1. SiHI2 surface species on the silicon termination of C54-TiSi2(111) with CH3 preadsorbed at an areal density of 10.3 nm⁻², lateral cell area: 1.36 nm²: rev-vdW-DF2 (remark: the surface itself rearranges; includes a transfer of charge that depends on the cell, and is probably overstated; the layer has a lower arrangement that the search missed; may include a further rebuilding of the surface) net Bader charge on the adsorbate -0.53 e, work function change on adsorption 1.52 eV, highest harmonic wavenumber of the adsorbate 1991 cm-1
2. HfHCp(NH) adsorbed on Hf/N-terminated HfN(100): rev-vdW-DF2 net Bader charge on the adsorbate -0.57 e, work function change on adsorption (one adsorbate per 1.03 nm²) 0.16 eV, highest harmonic wavenumber of the adsorbate 3441 cm-1
3. SiH3CH3 adsorbed on Co/Si-terminated CoSi(100) precovered with 8.5 Cl per nm², 1.17 nm² cell: rev-vdW-DF2 (remark: the surface itself rearranges) net Bader charge on the adsorbate 0.01 e, work function change on adsorption 0.03 eV, highest harmonic wavenumber of the adsorbate 3029 cm-1
4. TiCl4* on Al-terminated Al3Ti(110) precovered with 17.1 Al*/nm², lateral cell area: 1.4 nm²: rev-vdW-DF2 (remark: includes a transfer of charge that depends on the cell, and is probably overstated) net Bader charge on the adsorbate -0.42 e, work function change on adsorption 0.45 eV, highest harmonic wavenumber of the adsorbate 473 cm-1
5. WF6 adsorbed on AlN(0001), with three F for every four top Al atoms, coverage 1.00 per nm², intact: r2SCAN+rVV10 (remark: the slab has an unscreened polarization field; a bond of the surface opens) net Bader charge on the adsorbate -0.13 e, vacuum level shift on adsorption 0.17 eV
6. NiCp2 adsorbed on Ni/Si-terminated NiSi(111) precovered with 7.8 Ni per nm², lateral cell area: 1.54 nm²: rev-vdW-DF2 (remark: an adsorbate's ring lies on the surface, and has nearly left its metal) net Bader charge on the adsorbate -0.51 e, work function change on adsorption -0.67 eV, highest harmonic wavenumber of the adsorbate 3172 cm-1
7. W(NtBu)2(NMe2)2 adsorbed on bare β-Ga2O3(010), 0.49 intact molecules per nm²: r2SCAN+rVV10 (remark: the surface is metastable, as it has a lower form) net Bader charge on the adsorbate 0.34 e, vacuum level shift on adsorption -1.18 eV
8. HBr adsorbed on bare Ag(111), coverage 0.87 per nm², intact: r2SCAN+rVV10 net Bader charge on the adsorbate -0.06 e, work function change on adsorption 0.06 eV
9. SiBrCH3 adsorbed on Mo(110): rev-vdW-DF2 (remark: some starts fell apart, so it may be short-lived) net Bader charge on the adsorbate -0.42 e, work function change on adsorption (one adsorbate per 1.12 nm²) 0.07 eV, highest harmonic wavenumber of the adsorbate 3027 cm-1
10. Mo(CO)6 on fluorinated anatase TiO2(101) (5.2 terminal and 5.2 bridging F per nm²), 0.86 intact molecules per nm²: r2SCAN+rVV10 (remark: the gap nearly closes, so it's sensitive to the cell and method) net Bader charge on the adsorbate 0.04 e, vacuum level shift on adsorption -0.21 eV
11. ZrCl4 on clean Ni(100), 1.04 intact molecules per nm²: r2SCAN+rVV10 net Bader charge on the adsorbate -0.66 e, work function change on adsorption -0.59 eV, magnitude of the adsorbate's Hirshfeld spin moment 0.03 μB
12. SiMe3(NMe2) adsorbed on bare β-Si3N4(10-10), 0.76 intact molecules per nm²: r2SCAN+rVV10 (remark: a bond of the surface opens) net Bader charge on the adsorbate 0.03 e, vacuum level shift on adsorption -1.54 eV